First-principles data

r2SCAN gives the (001) facet of rock salt lead selenide in Fm-3m (15.4 Å slab) a specific surface energy of 0.2 J m⁻². LAK gives the (11-20) facet of magnesium cadmium zinc telluride (MgCd3ZnTe5) in R3m (9.0 Å slab) (remark: doubtful: it includes the strain energy of another functional's geometry) a specific surface energy of 0.3 J m⁻². PET-OMAD-S (machine-learned potential) predicts that the (110) facet of MoGeSi in I4mm (6.9 Å slab) has a specific surface energy of 1.9 J m⁻². PBEsol predicts that the (010) surface of SnGeSb2Te5 in Cm (12.2 Å film) has a specific surface energy of 0.2 J m⁻². WC gives the (001) surface of LiAlO2 in P41212 (9.4 Å film) a specific surface energy of 1.9 J m⁻². PBEsol predicts that the (111) facet of fcc gold (9.5 Å slab) has a specific surface energy of 1.0 J m⁻². In the lab, Au (Fm-3m) shows a mean surface energy of 1.35 J/m² (solid-vapor). PBE predicts that the (11-20) surface of hexagonal WO3 in P6/mmm (8.7 Å film) has a specific surface energy of 1.3 J m⁻². PBEsol predicts that the (001) facet of Pt-Ni compound PtNi2 in P2/m (6.3 Å slab) has a specific surface energy of 1.8 J m⁻². revPBE predicts that the (111) facet of Au-Cd compound AuCd3 in Pm-3m (4.9 Å slab) (remark: doubtful: it includes the strain energy of another functional's geometry) has a specific surface energy of 0.2 J m⁻². RPBE predicts that the (100) facet of hafnium cobalt nickel silicide (HfCoNiSi2) in I-4m2 (7.5 Å slab) (remark: doubtful: it includes the strain energy of another functional's geometry) has a specific surface energy of 2.1 J m⁻². PBEsol predicts that the (11-20) facet of nickel trialuminide in R-3m (4.2 Å slab) has a specific surface energy of 1.5 J m⁻². LDA predicts that the (010) facet of Co-Fe compound CoFe2 in Cmmm (5.9 Å slab) has a specific surface energy of 2.9 J m⁻². PBEsol gives the (100) facet of IrCoGeSi in P21 (4.6 Å slab) a specific surface energy of 1.4 J m⁻². MACE-MPA-0 (machine-learned potential) predicts that the (100) facet of CoPtGeSi in Pmn21 (5.2 Å slab) has a specific surface energy of 1.5 J m⁻². PET-OMat-S (machine-learned potential) gives the (010) facet of Sc-Nb-Au-Ag compound Sc2Nb2AuAg in Cm (6.1 Å slab) a specific surface energy of 1.4 J m⁻². SevenNet-l3i5 (machine-learned potential) gives the (111) facet of Cu3Au-type LiAu3 (4.6 Å slab) a specific surface energy of 0.6 J m⁻². PBE gives the (110) facet of ordered PbS0.5Se0.5 in P4/mmm (6.0 Å slab) (remark: doubtful: it includes the strain energy of another functional's geometry) a specific surface energy of 0.2 J m⁻². PBE gives the (110) facet of halite (sodium chloride) (12.1 Å slab) a specific surface energy of 0.3 J m⁻². In the lab, NaCl (Fm-3m) shows a surface energy of 0.3 J/m² (in air, splitting). PET-OMat-S (machine-learned potential) predicts that the (001) facet of platinum cobalt silicide (PtCo2Si6) in Immm (11.5 Å slab) has a specific surface energy of 1.6 J m⁻². PBE predicts that the (010) facet of sinoite (disilicon dinitride oxide) (5.5 Å slab) has a specific surface energy of 2.0 J m⁻². MACE-MPA-0 (machine-learned potential) predicts that the (11-20) facet of copper indium aluminum oxide (Cu2InAlO4) in P-3m1 (6.1 Å slab) has a specific surface energy of 0.6 J m⁻². MEAM (force field) predicts that the (110) facet of L10 PtFe (9.5 Å slab) has a specific surface energy of 2.8 J m⁻². r2SCAN predicts that the (100) facet of Bi2OSe2 in P4/nmm (8.1 Å slab) (remark: doubtful: it includes the strain energy of another functional's geometry) has a specific surface energy of 0.3 J m⁻². revPBE+D3(BJ) gives the (010) facet of RbBSe3 in P21/c (6.1 Å slab) (remark: doubtful: it includes the strain energy of another functional's geometry) a specific surface energy of 0.3 J m⁻².